Calculated properties

Formula  Symmetry  Case  Functional  Calculated smallest direct gap [eV]
CsAlTe2  I4/mcm  (100) surface, 13.4 Å film  HSE06  2.983